Simulation summary

zinc-blende GaP [F-43m], (110) surface, 7.8 Å film
functional: GGA-PBEsol
electron affinity χ: 4.2 eV
experimental value: electron affinity = 3.45 eV (single crystal, (110) face, cleaved surface, approximate preliminary value, photoemission)

Li2ScBiS4 [No. 12], (010) facet, 9.4 Å film
functional: MACE-MPA-0 (machine-learned potential)
surface energy γ: 0.6 J m-2